monoclinic Ag$_2$PtO$_4$ (C2/m)
functional: r2SCAN
formation energy from the elements: -0.28 eV per atom